Calculated properties

CaSeO4 in I41/a
functional: r²SCAN
F_vib(50 K): 74 meV per atom
F_vib(100 K): 72 meV per atom
F_vib(200 K): 64 meV per atom
F_vib(298 K): 48 meV per atom
F_vib(600 K): -35 meV per atom
F_vib(1000 K): -200 meV per atom

Bi2 Ca1 Cs2 Eu1 in P-4m2
functional: r2SCAN+rVV10
F_vib(50 K): 11 meV per atom
F_vib(100 K): -1 meV per atom
F_vib(200 K): -40 meV per atom
F_vib(298 K): -91 meV per atom
F_vib(600 K): -293 meV per atom
F_vib(1000 K): -620 meV per atom

Cu1 Mg1 O6 Se2 in C2/m
functional: r²SCAN
F_vib(50 K): 68 meV per atom
F_vib(100 K): 67 meV per atom
F_vib(200 K): 57 meV per atom
F_vib(298 K): 39 meV per atom
F_vib(600 K): -50 meV per atom
F_vib(1000 K): -222 meV per atom

Ba2 Ge1 in Pnma
functional: r²SCAN
F_vib(50 K): 13 meV per atom
F_vib(100 K): 3 meV per atom
F_vib(200 K): -33 meV per atom
F_vib(298 K): -81 meV per atom
F_vib(600 K): -272 meV per atom
F_vib(1000 K): -586 meV per atom